Computed values

tetragonal BeZn₂Si₃As₆ [No. 122]; r2SCAN; mass density: 4.52 g cm⁻³; energy above the convex hull of competing phases: 12 meV per atom; E_coh: 3.44 eV/atom
monoclinic SrInSnBr₅ [No. 14]; r²SCAN+rVV10; mass density: 4.83 g cm⁻³; energy above the convex hull of competing phases: 5 meV per atom; E_coh: 3.34 eV/atom